InS (211) [I4/mmm, #139], outermost layer S, subsurface In, from the bulk band edges
functional: hybrid DFT (HSE06)
CBM depth below vacuum: 4.28 eV

Cu₃S₃SeV (022̄1) [R3m, #160], outermost layer 3 Cu, subsurface S, from the bulk band edges
functional: DFT (r2SCAN)
CBM depth below vacuum: 4.78 eV

Y4Zr3O12 [P-1], (001) surface, ending in 2 O over Zr, from the bulk band edges
functional: DFT (r2SCAN)
CBM depth below vacuum: 2.21 eV

O₁₂ScY₇ (110) [C2/c, #15], outermost layer YO₂, subsurface Y₂O₂, from the bulk band edges
functional: DFT (r2SCAN)
CBM depth below vacuum: 0.77 eV

MgPSSe₂ (001) [C2/m, #12], outermost layer 2 Se, subsurface S, from the bulk band edges
functional: hybrid DFT (HSE06)
CBM depth below vacuum: 3.53 eV

n = 2 Ruddlesden–Popper Ba₃Hf₂S₇ (100), outermost layer Ba₃Hf₂S₇, subsurface Ba₃Hf₂S₇, from the bulk band edges
functional: hybrid DFT (HSE06)
CBM depth below vacuum: 3.80 eV

Mg4B6O13 [I-43m], (110) surface, ending in half a plane of B over 2 O, from the bulk band edges
functional: hybrid DFT (HSE06)
CBM depth below vacuum: 1.89 eV

C₁₂H₉I₂N₃Pb (201̄) [Cc, #9], outermost layer H, subsurface H and C₂HI, from the bulk band edges
functional: hybrid DFT (HSE06)
CBM depth below vacuum: 3.26 eV

Hf2Pd2InSb [I-42d], (001) surface, ending in 2 Pd over Hf2InSb, from the bulk band edges
functional: DFT (r2SCAN)
CBM depth below vacuum: 3.82 eV

AsCs₃Se₄ (011) [Pnma, #62], outermost layer Se, subsurface Cs, from the bulk band edges
functional: hybrid DFT (HSE06)
CBM depth below vacuum: 2.82 eV

GeIn₂S₄ (301) [Pnma, #62], outermost layer 2 S, subsurface 2 S and In, from the bulk band edges
functional: hybrid DFT (HSE06)
CBM depth below vacuum: 4.93 eV

HgBeSe2 [I-42d], (101) surface, ending in half a plane of Se over Hg, from the bulk band edges
functional: hybrid DFT (HSE06)
CBM depth below vacuum: 4.54 eV